First-principles data

According to r²SCAN, PdCuSc2 (Fm-3m) (cell parameters taken from PdCuAl2) has a min. optical phonon freq. at Γ (imag. as negative) of 159.4 cm^-1.
At the r2SCAN+D4 level, Na3AuS2 (R-3c) shows a min. optical phonon freq. at Γ (imag. as negative) of 58.15 cm^-1, a mean electronic dielectric constant ε∞ of 4.019, a polarization-averaged long-wavelength refractive index of 2.005 and a Δn (ne − no) of 0.394.
According to MACE-MPA-0 (machine-learned potential), CaTl2SnSe4 (I-42m) has a cell volume per atom of 30.5 Å³ per atom.
According to rev-vdW-DF2, MgCoGe (P4/nmm) (+1.5% biaxial strain in (001), no Poisson relaxation) has a near-Fermi-level density of states (DOS, window half-width ≈ 0.2 eV) of 0.713 states/eV per atom, a ΔE vs. the undeformed cell of 4.758 meV/atom and a mean in-plane stress σ∥ (positive = tensile) of 3.040 GPa.
At the HSE06 level, MnPtCu2 (I4/mmm) shows a bulk elastic modulus of 140 GPa.
According to PET-MAD-S 1.6 (machine-learned potential), ordered Zr0.5Hf0.5N (Pmmn) has a G_Hill of 131.7 GPa, a Young's modulus (Voigt–Reuss–Hill average) of 328.1 GPa, an isotropic Poisson ratio (VRH) of 0.246, a polycrystalline P-wave velocity of 6.136 km/s, a polycrystalline transverse sound velocity of 3.562 km/s and an elastic Debye temperature θD of 515.3 K.
According to r2SCAN+D3(BJ)-ATM+SOC, Nb3CuN (Pm-3m) has a near-Fermi-level density of states (DOS, window half-width ≈ 0.2 eV) of 0.844 states/eV per atom.
According to Stillinger-Weber (force field), Zn5Se2Te3 (R3m) has a G_Hill of 28.07 GPa, a Young's modulus (Voigt–Reuss–Hill average) of 74.26 GPa, an elastic modulus C11 of 122.1 GPa, an elastic modulus C12 of 57.45 GPa, an elastic modulus C13 of 44.04 GPa and an elastic modulus C33 of 99.35 GPa.
At the r²SCAN level, NbVN (P31m) shows a computed Eg of 0.00 eV.
At the PBEsol level, LiLuOS (P4/nmm) (remark: without LO-TO splitting) shows an ω_max(Γ) of 575 cm^-1.
At the HSEsol level, α-tin monosulfide (+2% biaxial strain in (100), no Poisson relaxation) shows a computed min. direct gap of 1.857 eV. In experiments on unstrained SnS (orthorhombic, Pnma), the smallest direct gap is 1.3 eV.
At the r²SCAN level, Ba2LuSbO6 (Fm-3m) shows a cell volume per atom of 14.6 Å³ per atom.
At the r²SCAN level, ZnCoB (P4/nmm) shows a (ρλ)_c of 22.96 10⁻¹⁶ Ω m².
According to HSE06+BSE, ZrCl4 (zirconium tetrachloride) (I-42m) (at a pressure of 2 GPa) has a binding energy Eb of the lowest-energy direct exciton of 1.856 eV, an excitation energy of the lowest-lying bright excitonic state of 3.935 eV and a refractive index at 589 nm including excitonic effects of 1.962.
According to HSE03, ScCo2Pb (Fm-3m) has a near-Fermi-level density of states (DOS, window half-width ≈ 0.2 eV) of 0.529 states/eV per atom, a spin polarization near the Fermi level of -60.58 % and a largest atomic spin magnetic moment of 1.855 μB.
At the PBEsol level, ordered LiMg0.5Hg0.5F3 (R3) ([0001] axis strained uniaxially by +3%) (remark: without LO-TO splitting) shows an ω_max(Γ) of 436 cm^-1.
According to LDA, BaAgAsO4 (Cmcm) has a CBM effective mass of 0.36 m_0.
According to PBEsol, K2MgZnSTe2 (Cm) (remark: without LO-TO splitting) has an ω_max(Γ) of 387 cm^-1.
At the r²SCAN level, Ca2Ga3Zn (Cm) shows a cell volume per atom of 20.8 Å³ per atom.
At the optB88-vdW level, Au3Cd (Pm-3m) shows a computed Eg of 0.00 eV.
According to PBEsol, CdHgS2 (R3m) has a min. optical phonon freq. at Γ (imag. as negative) of 22.76 cm^-1.
According to PET-MAD-S 1.6 (machine-learned potential), Cd3ZnS2Te2 (P3m1) (at 6 GPa) has a min. optical phonon freq. at Γ (imag. as negative) of 18.87 cm^-1.
According to BEEF-vdW, ZnAsS (Pmn21) (remark: doubtful: it relaxed to a cell whose proportions differ from the given one's by over 8%) has a ΔEf of -0.19 eV/atom.
According to r2SCAN-L, ordered Hf0.5Ti1.5SiC3 (P3m1) (under biaxial strain of -0.75% in the (0001) plane) has a computed min. direct gap of 0.920 eV.
According to PBEsol, In2BiTe (R-3m) (remark: without LO-TO splitting) has an ω_max(Γ) of 113 cm^-1.
According to HSE06, Be3Hg2Se3Te2 (Cm) has a computed Eg of 1.17 eV.
According to r2SCAN+rVV10, MgNiO2 (P4/mmm) has a cell volume per atom of 9.1 Å³ per atom.
According to rev-vdW-DF2, Hf2N2Te (P63/mmc) has a cell volume per atom of 16.2 Å³ per atom.
At the r²SCAN level, Hf4PbGe (I422) shows a min. optical phonon freq. at Γ (imag. as negative) of 51.48 cm^-1.
According to PET-MAD-S 1.6 (machine-learned potential), ordered GaP0.8Sb0.2 (R3m) (at a pressure of 1.5 GPa) has a cell volume per atom of 21.3 Å³ per atom.
According to SevenNet-0 (machine-learned potential), ordered HgSe0.8Te0.2 (R3m) ([0001] axis strained uniaxially by +1.2%) has a min. optical phonon freq. at Γ (imag. as negative) of 14.14 cm^-1.
According to HSE06, BaSnWO6 (P312) has a ΔEf of -2.25 eV/atom.